LuAuGe (F$\bar{4}$3m, No. 216), compare: structure | LDA against the same structure | relative energy ΔE$_{LDA}$ with respect to the trial's reported lower-energy structure: 68 meV atom⁻¹
Sc$_2$Ni$_2$GeTe (R$\bar{3}$m, No. 166) | DFT-r2SCAN | formation energy from the elements: -0.85 eV/atom